First-principles data

Cu₂AgSbS₄ (I4̄2m, no. 121) by SCAN0 -> theoretical smallest direct gap 1.462 eV